| crystal | case | theory | remark | log_10 k(100 °C) for barrier crossing by the adsorbed reactant (k in s⁻¹) | log_10 k(200 °C) for barrier crossing by the adsorbed reactant (k in s⁻¹) | log_10 k(300 °C) for barrier crossing by the adsorbed reactant (k in s⁻¹) | log_10 k(400 °C) for barrier crossing by the adsorbed reactant (k in s⁻¹) |
|---|---|---|---|---|---|---|---|
| (101) face of α-cristobalite (SiO2) bearing 4.9 single silanols (≡Si–OH) per square nanometre | reaction O-SiH2I* + OH → O-SiHI* + H2O (hydrogen abstraction by a radical; following O-H* + SiH2I2 → O-SiH2I* + HI; the grafted Si is bonded to one O of the surface), cell area 1.63 nm² | transition-state theory on r²SCAN+rVV10 | not checked against measurements; a lower path may exist; depends by tenths of an eV on whether the radical is hydrogen-bonded; depends on whether the radical takes a hydrogen bond; the saddle may be that of another motion | 10.4 | 11.0 | 11.4 | 11.7 |